DFT results

With PET-OMat-S (machine-learned potential), we obtain for westerveldite (FeAs) (-1.5% equibiaxial strain in (001)) a strain energy per atom of 5.943 meV/atom and a mean in-plane stress σ_∥ (positive = tensile) of -4.862 GPa.
With GFN1-xTB (tight binding), we obtain for Al4PAs3 (space group Amm2) (strained +5.4% in shear between [001] and [010]) a strain energy per atom of 8.065 meV/atom and a shear stress of 2.219 GPa.
With PET-OMat-S+D3(BJ) (machine-learned potential), we obtain for LaKO2 (space group R-3m) (+3.6% (10-10) biaxial strain, out-of-plane dimension fixed) a strain energy per atom of 21.44 meV/atom and a mean in-plane stress σ_∥ (positive = tensile) of 4.791 GPa.
Calculations on InSc2YN4 (space group I-4m2) (+0.75% equibiaxial strain in (001)) with optB88-vdW yield a strain energy per atom of 1.499 meV/atom and a mean in-plane stress σ_∥ (positive = tensile) of 2.454 GPa.
With GFN1-xTB (tight binding), we obtain for SiGe (space group R-3m) (+2% biaxial strain in the (0001) plane) a strain energy per atom of 8.761 meV/atom and a mean in-plane stress σ_∥ (positive = tensile) of 2.929 GPa.
With MACE-MPA-0 (machine-learned potential), we obtain for Al3Ta3N8 (space group Pm) (-1.5% biaxial strain in the (001) plane) a strain energy per atom of 3.782 meV/atom and a mean in-plane stress σ_∥ (positive = tensile) of -3.124 GPa.
With MACE-MPA-0+D3(BJ) (machine-learned potential), we obtain for a two-dimensional (2D) nanosheet of YGdBr6 (biaxially strained in plane by +0.5%) a strain energy per atom of 0.148 meV/atom and an avg. in-plane σ_2D (tension > 0) of 0.085 N/m.
Calculations on Sr2HfTiO6 (space group Amm2) (-2.4% biaxial strain in the (001) plane, other dimensions held) with DFT (PBEsol) yield a strain energy per atom of 20.46 meV/atom and a mean in-plane stress σ_∥ (positive = tensile) of -10.76 GPa.
With r2SCAN+rVV10, we obtain for SnO (space group Pmn21) (-3% (010) biaxial strain, out-of-plane dimension fixed) a strain energy per atom of 9.656 meV/atom and a mean in-plane stress σ_∥ (positive = tensile) of -2.935 GPa.
With non-SCC DFTB (tight binding), we obtain for orthorhombic tridymite (SiO2) (space group C2221) (+4.5% [010] uniaxial strain, lateral dimensions fixed) a strain energy per atom of 8.649 meV/atom and a tension-positive uniaxial stress of 4.678 GPa.
Calculations on Zn2As2O7 (space group C2/m) (+2.4% (010) biaxial strain, out-of-plane dimension fixed) with MACE-MPA-0 (machine-learned potential) yield a strain energy per atom of 10.39 meV/atom and a mean in-plane stress σ_∥ (positive = tensile) of 5.207 GPa.
Calculations on Ge2BiSbS5 (space group Cm) (-1.5% [001] uniaxial strain, lateral dimensions fixed) with PET-OMat-S (machine-learned potential) yield a strain energy per atom of 2.380 meV/atom and a tension-positive uniaxial stress of 0.259 GPa.
Calculations on alpha-Ge3N4 (+2% equibiaxial strain in (10-10)) with PET-OMAD-S (machine-learned potential) yield a strain energy per atom of 9.841 meV/atom and a mean in-plane stress σ_∥ (positive = tensile) of 6.296 GPa.
Calculations on Ru3ThSi2 (space group P6/mmm) (+2% equibiaxial strain in (11-20)) with PET-OMat-S (machine-learned potential) yield a strain energy per atom of 14.30 meV/atom and a mean in-plane stress σ_∥ (positive = tensile) of 6.373 GPa.
With PET-MAD-S 1.6 (machine-learned potential), we obtain for vacancy-ordered double perovskite Cs2PtCl6 (space group Fm-3m) (+1% uniaxial strain along [111]) a strain energy per atom of 0.177 meV/atom and a tension-positive uniaxial stress of 0.189 GPa.
With DFT (PBEsol), we obtain for Pt2Si (space group I4/mmm) (+3.6% [100] uniaxial strain, lateral dimensions fixed) (remark: doubtful) a strain energy per atom of 18.54 meV/atom.